crystal & space group & case & functional & WF [eV] \\
\hline
SnAg6Au5 & Immm & (001) surface, film thickness 18.4 Å & r²SCAN & 4.50 \\